Ag1 Al1 Sc1 Zn1 (F-43m, cubic), biaxially strained by +3% in the (001) plane, cell otherwise fixed by r2SCAN+rVV10 -> mean Fermi velocity ⟨v_F⟩ 8.191 10⁵ m/s
rock-salt PbSe (Fm-3m), +1% biaxial strain in the (110) plane, other dimensions held by r2SCAN+rVV10 -> calculated minimum direct band gap 0.626 eV; vs measured: unstrained PbSe (rocksalt, Fm-3m): smallest direct gap = 0.29 eV (300 K)
Li2 S3 Se1 Sn1 Zn1 (P1, triclinic) by WC (remark: doubtful: it includes the strain energy of another functional's geometry) -> enthalpy of formation -0.9 eV/atom
rutile NbO2 (P42/mnm) by PBEsol+DMFT -> maximum dynamically screened moment of a d shell in the paramagnetic state 0.143 Bohr magnetons, largest equal-time local magnetic moment of any d shell 1.442 Bohr magnetons, QP mass enhancement 1.166